In₄AlGaF₁₂ in C2/m by PET-MAD-S 1.6 (machine-learned potential) (remark: doubtful: the cell and its end members may not have kept one structure) -> formation energy referenced to the C2/m phases of In₂AlF₆ and In₂GaF₆ 1.369 meV atom⁻¹